With PBE0, we obtain for In2CH2 [I-4m2] a calculated smallest direct gap of 2.491 eV. Calculations on an isolated sheet of IrO2 with vdW-DF yield a work function of 6.81 eV. Calculations on HfTi2TaO8 [Pm] with HSE06 hybrid DFT yield a net moment of 0.08 μB per atom. With PBE+D3(BJ), we obtain for trigonal Se [P3221] (+1.6% biaxial strain in the (0001) plane, other dimensions held) (remark: without LO-TO splitting) a top optical phonon of 204 cm⁻¹. Measurements on unstrained Se (trigonal, P3121) find a highest zone-centre phonon of 237 cm⁻¹ (A1 mode, Raman scattering). Calculations on PbNiCl4 [C2/m] (-1.5% biaxial strain in the (100) plane) with rev-vdW-DF2 yield a net moment of 0.33 μB per atom. Calculations on HfZr2TaN4 [P3m1] (-1% biaxial strain in the (0001) plane) with DFT (PBE) yield a strain normal to the (0001) plane of 0.568 %. Calculations on Cd4PTe2Br [Pmm2] with PBE0@PBE yield a calculated smallest direct gap of 1.577 eV. With DFT (PBEsol), we obtain for ordered AlP0.25As0.75 [P-4m2] (remark: without LO-TO splitting) a top optical phonon of 426 cm⁻¹.